When N_O in monoclinic Ca1 F1 O1 (C2/m) (1 in 8) is calculated with r2SCAN+D4, the energy of substitution is 3.14 eV.